DFT results

rhombohedral Sn₂Au₄CuSr [R3̄m] by r2SCAN => states at the Fermi level per eV per atom of its element (Sr 4d) 0.28, states at the Fermi level per eV per atom of its element (Cu 3d) 0.076, states at the Fermi level per eV per atom of its element (Au 5d) 0.069, states at the Fermi level per eV per atom of its element (Sn 5s) 0.067, states at the Fermi level per eV per atom of its element (Sn 5p) 0.42
Zr2RhGa3 [Cm] by r2SCAN => states at the Fermi level per eV per atom of its element (Zr 4d) 1.01, states at the Fermi level per eV per atom of its element (Rh 4d) 0.63, states at the Fermi level per eV per atom of its element (Ga 4s) 0.021, states at the Fermi level per eV per atom of its element (Ga 4p) 0.21
orthorhombic NbMg₁₄Sb [Amm2] by r2SCAN => states at the Fermi level per eV per atom of its element (Nb 4d) 1.12, states at the Fermi level per eV per atom of its element (Sb 5s) 0.015, states at the Fermi level per eV per atom of its element (Sb 5p) 0.27
orthorhombic Mn₂B₃ [Cmcm] by r2SCAN => states at the Fermi level per eV per atom of its element (Mn 3d) 0.80, states at the Fermi level per eV per atom of its element (B 2p) 0.15
orthorhombic In₅Y [Cmmm] by r2SCAN => states at the Fermi level per eV per atom of its element (Y 4d) 0.62, states at the Fermi level per eV per atom of its element (In 5s) 0.13, states at the Fermi level per eV per atom of its element (In 5p) 0.28
tetragonal Ta₂Sr₂O₅N [P4/mmm] by r2SCAN => states at the Fermi level per eV per atom of its element (Sr 4d) 0.046, states at the Fermi level per eV per atom of its element (Ta 5d) 0.78, states at the Fermi level per eV per atom of its element (O 2p) 0.032, states at the Fermi level per eV per atom of its element (N 2p) 0.015
InZr₂C MAX phase by r2SCAN => states at the Fermi level per eV per atom of its element (Zr 4d) 0.40, states at the Fermi level per eV per atom of its element (In 5s) 0.032, states at the Fermi level per eV per atom of its element (In 5p) 0.12, states at the Fermi level per eV per atom of its element (C 2p) 0.029
hexagonal Rh₆CaGe₃Sb [P6̄m2] by r2SCAN => states at the Fermi level per eV per atom of its element (Ca 3d) 0.15, states at the Fermi level per eV per atom of its element (Rh 4d) 0.39, states at the Fermi level per eV per atom of its element (Ge 4s) 0.037, states at the Fermi level per eV per atom of its element (Ge 4p) 0.16, states at the Fermi level per eV per atom of its element (Sb 5s) 0.079, states at the Fermi level per eV per atom of its element (Sb 5p) 0.13
La16Al13 [P-62m] by r2SCAN => states at the Fermi level per eV per atom of its element (La 5d) 0.88, states at the Fermi level per eV per atom of its element (La 4f) 0.091, states at the Fermi level per eV per atom of its element (Al 3p) 0.25
SrPdIn3 [Pnma] by r2SCAN => states at the Fermi level per eV per atom of its element (Sr 4d) 0.40, states at the Fermi level per eV per atom of its element (Pd 4d) 0.19, states at the Fermi level per eV per atom of its element (In 5s) 0.053, states at the Fermi level per eV per atom of its element (In 5p) 0.35
orthorhombic Ga₃AuSc₂ [Pmm2] by r2SCAN => states at the Fermi level per eV per atom of its element (Sc 3d) 0.95, states at the Fermi level per eV per atom of its element (Au 5d) 0.099, states at the Fermi level per eV per atom of its element (Ga 4s) 0.029, states at the Fermi level per eV per atom of its element (Ga 4p) 0.24
monoclinic RhPt₂Si [C2/m] by r2SCAN => states at the Fermi level per eV per atom of its element (Pt 5d) 0.62, states at the Fermi level per eV per atom of its element (Rh 4d) 1.38, states at the Fermi level per eV per atom of its element (Si 3p) 0.10
monoclinic SnZn₂Au [Cm] by r2SCAN => states at the Fermi level per eV per atom of its element (Au 5d) 0.073, states at the Fermi level per eV per atom of its element (Zn 3d) 0.009, states at the Fermi level per eV per atom of its element (Sn 5s) 0.050, states at the Fermi level per eV per atom of its element (Sn 5p) 0.53
tetragonal In₅AuY [P4/mmm] by r2SCAN => states at the Fermi level per eV per atom of its element (Y 4d) 0.46, states at the Fermi level per eV per atom of its element (Au 5d) 0.11, states at the Fermi level per eV per atom of its element (In 5s) 0.12, states at the Fermi level per eV per atom of its element (In 5p) 0.25
monoclinic NbZr₃Hf₂N₆ [C2/m] by r2SCAN => states at the Fermi level per eV per atom of its element (Hf 5d) 0.31, states at the Fermi level per eV per atom of its element (Zr 4d) 0.55, states at the Fermi level per eV per atom of its element (Nb 4d) 0.67, states at the Fermi level per eV per atom of its element (N 2p) 0.11
tetragonal Rh₅HfGe [P4/mmm] by r2SCAN => states at the Fermi level per eV per atom of its element (Hf 5d) 0.46, states at the Fermi level per eV per atom of its element (Rh 4d) 0.75, states at the Fermi level per eV per atom of its element (Ge 4s) 0.021, states at the Fermi level per eV per atom of its element (Ge 4p) 0.29